First-principles data

formula  system  functional  remark  result
zirconium–platinum neutral-atom pair in isolation  ΔE = E_pair − ΣE_atom, lowest electronic state identified  scalar-relativistic MP2  not checked against measurements; lacks spin-orbit coupling, which matters here  energy relative to the separated atoms at R = 1.1 Å 144.3 eV; energy relative to the separated atoms at R = 1.2 Å 87.52 eV; energy relative to the separated atoms at R = 1.3 Å 52.29 eV; energy relative to the separated atoms at R = 1.4 Å 30.03 eV; energy relative to the separated atoms at R = 1.5 Å 15.99 eV
baddeleyite-type HfO2  Ru substitutional on Hf, charge -1, spin 1/2, about C1 symmetry, nucleus: O with 3 Hf at 2.12 to 2.24 Å and 1 Ru at 2.18 Å, 2.18 Å from the atom with the most spin  r2SCAN on HSE06 geometries  -  eQV_zz/h at the ¹⁷O nucleus -2.20 MHz; spin density integrated over the atom's Voronoi cell 0.022 electrons